crystal; symmetry; system; method; remark; result
CdHg₂SeTe₂; P3m1, #156; under +3.6% shear between [1-100] and [11-20]; HSE06; doubtful: the gap is so narrow that the bands may be crossed or inverted; calculated minimum direct band gap 0.167 eV
Ga₂O₃; Pbcn, #60; (001)-plane biaxial strain: -1.2%; SevenNet-0 (machine-learned potential); -; "energy difference ΔE with respect to the unstrained lattice 3.311 meV/atom; average in-plane normal stress (+ tensile, − compressive) -4.596 GPa"